Simulation summary

Calculations on MnCoCl2Br2 (C2/m) with rVV10 (remark: not the ground state) yield a calculated E_g of 0.00 eV.